First-principles data

B₁₂P₆As₃BiSb₂ [#6], neutral boron monovacancy (site 7 of 9), 24-atom cell
functional: r2SCAN
average outward displacement of the defect's nearest neighbors: -0.024 Å
greatest distance moved by any host atom: 0.234 Å

Sr₄SSe₃ [#166], iodine-for-sulfur substitution, 1 in 4
functional: PBE
lattice parameter a: 4.439 Å
lattice parameter c: 43.38 Å
avg. dopant–NN distance (6 neighbors): 3.287 Å
volume change per atom: 1.516 %

Y2O3 [R-3c], (0001) surface, 10.0 Å film
functional: PBEsol
average nearest-neighbor distance: 2.157 Å
slab thickness d between the centres of the outermost atoms: 8.555 Å
shortest interatomic distance: 2.055 Å

RuRh₂Co₃ [#156], nickel-for-cobalt substitution (next to 9 Co and 3 Ru), 16.7% Ni
functional: PBE
density of states N(E) averaged over approximately EF ± 0.4 eV: 1.235 states/eV per atom
electron spin polarization in an energy window around EF: -18.24 %
net μ_spin per cell: 9.611 Bohr magnetons
maximum site-projected spin moment: 1.780 Bohr magnetons

SnBiSbS₄, neutral sulfur monovacancy (next to 3 Bi) in a sheet, 28-atom cell
functional: LDA
remark: doubtful
calculated largest gap near EF: 0.279 eV

Zn₃Sb₂P₄ [#215]
functional: optB88-vdW
calculated bandgap energy: 0.00 eV

NiFe(0 0 1) [#66], 3.7 Å film
functional: RPBE
total magnetic moment per atom: 1.82 μB per atom

Na₄MnN₂S [#123], neutral sulfur-on-nitrogen antisite defect, 32-atom cell
functional: LDA
density of states N(E) averaged over approximately EF ± 0.4 eV: 0.292 states/eV per atom

Hf2ZrTi2N5 [R-3m]
functional: PET-OMat-S (machine-learned potential)
bulk elastic modulus: 249 GPa

CuPt-ordered InAlP₂, germanium-for-phosphorus substitution (next to 1 Al and 3 In), under -2.4% of biaxial strain in the (0001) plane ({111} on the underlying cubic axes), 7.14% Ge
functional: PBEsol
lattice parameter a: 3.913 Å
lattice parameter c: 20.15 Å
avg. dopant–NN distance (4 neighbors): 2.501 Å
volume change per atom: 1.034 %

epsilon-Ti₂N(1 0 0), 7.4 Å film
functional: PBE
surface energy per unit area: 2.71 J m-2

In₂TaVO₈ [#38]
functional: LDA+U
remark: doubtful: it includes the strain energy of another functional's geometry
enthalpy of mixing ΔH_mix from the Cmcm end members InVO₄ and InTaO₄: 6.803 meV/atom

CdHg₂Te₃ [#5], magnesium-for-mercury substitution, 1 in 8
functional: PBE
substitution energy E_sub: -1.17 eV

AgNiSn2 [P-3m1], (10-10) surface, 3.6 Å film
functional: LDA
remark: doubtful: the k-mesh, or the interpolation on it, may be too coarse
density of states N(E) averaged over approximately EF ± 0.2 eV: 0.631 states/eV per atom

Ga3Al3PSb5 [P3m1], neutral Al vacancy (site 1 of 3), 36-atom cell
functional: HSE06
net μ_spin per cell: 0.982 Bohr magnetons
maximum site-projected spin moment: 0.125 Bohr magnetons

W2HfMoS4Se4 [Pm]
functional: r²SCAN+rVV10
remark: doubtful
density of states N(E) averaged over approximately EF ± 0.4 eV: 0.291 states/eV per atom

Ga₄TeSe₂S [#156]
functional: HSE06@PBE
calculated largest gap near EF: 0.980 eV
calculated energy separation between the highest filled and lowest empty states: 0.980 eV

TiNiGe(0 1 0) [#62], 5.6 Å film
functional: r2SCAN
surface energy per unit area: 2.37 J m-2

ScAlN₂(1 1 0) [#123], 12.8 Å film
functional: PBE
E_vac − E_CBM: 2.31 eV

In3GaSe2S2 [P3m1], Sn substituting for In (next to 1 In and 3 S), 1 in 12
functional: PBEsol+D3
remark: doubtful: the moment doesn't fit the electron count, so bands are partly filled on this k-mesh
net μ_spin per cell: 0.627 Bohr magnetons
maximum site-projected spin moment: 0.111 Bohr magnetons

HfZrC₂(101̄0) [#166], 5.7 Å film
functional: r2SCAN
surface energy per unit area: 3.96 J m-2

ThAsTe [#129]
functional: r²SCAN+SOC
average volume per atom: 27.7 Å³ per atom

Sr₂CaF₆ [#164], neutral hydrogen in an interstitial position, 36-atom cell
functional: PW91
net μ_spin per cell: 1 Bohr magnetons
maximum site-projected spin moment: 0.609 Bohr magnetons

Mo₄SSeTe₆ [#156], neutral sulfur-on-molybdenum antisite defect (site 4 of 4), 36-atom cell, from the pure elements
functional: SevenNet-l3i5 (machine-learned potential)
remark: doubtful: it includes the strain energy of another functional's geometry
formation energy E_f: 3.26 eV

khatyrkite (Al₂Cu), (1 0 1) surface, 9.5 Å film
functional: PBEsol
E_vac − EF: 4.58 eV

Li3As [Fm-3m], (110) surface, 15.2 Å film
functional: PBE
average nearest-neighbor distance: 2.592 Å
slab thickness d between the centres of the outermost atoms: 13.35 Å
shortest interatomic distance: 2.504 Å

NbWCrN₃ [#156]
functional: LDA
density of states N(E) averaged over approximately EF ± 0.4 eV: 0.526 states/eV per atom

Pt, copper at a substitutional site, 1 in 27
functional: r²SCAN+SOC
density of states N(E) averaged over approximately EF ± 0.4 eV: 1.248 states/eV per atom

Ge₃SiO₈ [#10], neutral silicon-on-germanium antisite defect (site 2 of 2), 48-atom cell
functional: HSE06@PBE
calculated largest gap near EF: 4.367 eV
calculated energy separation between the highest filled and lowest empty states: 4.367 eV

InGaAl₂N₄(112̄0) [#156], 6.5 Å film
functional: PET-MAD-S 1.6 (machine-learned potential)
surface energy per unit area: 1.74 J m-2

bcc K(1 1 1), 12.2 Å film
functional: PBE
surface energy per unit area: 0.13 J m-2
measured: K (Im-3m): mean surface energy = 0.12 J/m²

TiNiGeSi [Pmn21], (100) surface, 7.6 Å film
functional: LDA
remark: doubtful: it includes the strain energy of another functional's geometry
surface energy per unit area: 1.54 J m-2